Computed values

## InGaZnO4 (P2/m), Hf on In's site next to a vacancy of Ga, Ga and Zn ordered in rows, charge -1, spin 1/2, on the In site with 6 O at a mean 2.19 Å, about C1 symmetry, nucleus: In with 6 O at 2.13 to 2.22 Å, 4.87 Å from the atom with the most spin
HSE06 hybrid DFT results
NQCC of ¹¹⁵In: 180 MHz
nuclear quadrupole coupling asymmetry η: 0.45
net unpaired spin inside the atomic Voronoi polyhedron: 0.000 electrons

## bixbyite In2O3, indium vacancy defect (Vac_In), charge +2, spin 3/2, on the In site with 6 O at a mean 2.19 Å, about C2 symmetry, nucleus: In with 6 O at 2.10 to 2.27 Å, 2.27 Å from the atom with the most spin, mean of 2 alike
DD-PBE0 on HSE06 geometries results
remark: a lower, rearranged state exists; the state is in doubt; the ground state is unsure
NQCC of ¹¹⁵In: 125 MHz
net unpaired spin inside the atomic Voronoi polyhedron: -0.004 electrons